Ni3AgSb2Bi (space group Cm), -1.5% strain applied along the [001] axis by DFT (LDA) => density of states within about 0.2 eV of the Fermi level 0.441 states/eV per atom